Calculated properties

(40-1) W4Ti surface (space group #12)
functional: r²SCAN
work function: 4.83 eV

(121) CoFeHo surface (space group #74)
functional: r²SCAN
work function: 3.33 eV